Calculated properties

MACE-MPA-0+D3(BJ) (machine-learned potential) predicts that O<sub>3</sub>S<sub>3</sub>Sb<sub>4</sub> in C2, #5 has a lowest optical phonon at the zone centre (negative if imaginary) of 20.73 cm⁻¹. TPSS gives InN<sub>4</sub>ScY<sub>2</sub> in Pmmm, #47 (sheared by +4.5% between the [100] and [010] axes) a hole mass (harmonic mean over directions) of 0.339 m_e, an energy relative to the unstrained cell of 10.69 meV/atom and a shear stress of 5.615 GPa. EAM (force field) predicts that W3Mo4 in R3m (+1.5% uniaxial strain along [0001], other dimensions held) has an energy relative to the unstrained cell of 4.996 meV/atom and a uniaxial stress, positive in tension of 6.620 GPa. PBE+D3(BJ) gives HS<sub>2</sub>Sc in Cmc2<sub>1</sub>, #36 a lattice constant a of 3.719 Å, a lattice constant b of 15.98 Å, a lattice constant c of 5.085 Å, a density of 2.420 g/cm³, a mean distance to the nearest neighbour of 1.948 Å and a shortest distance from S to its first shell of neighbours of 1.366 Å. Measurements on unstrained SiC (3C, F-43m) find a band gap of 2.2 eV (298 K). PBE0 predicts that 3C-carborundum (-2.4% uniaxial deformation along [001]) has a computed band gap of 2.7 eV. DFT (LDA) gives bismuth antimonide in R3m, #160 (+3% uniaxial deformation along [0001]) (remark: without LO-TO splitting) a highest zone-center phonon frequency of 127 cm-1. AM05 predicts that GeSn in P3m1, #156 ((0001) biaxial strain, ε = +1.2%) has a computed band gap of 0.0 eV. DFT-PBEsol gives AlCNa<sub>3</sub>Se in Ima2, #46 ((001) biaxial strain, ε = +2%) a volume of 20 Å³/atom.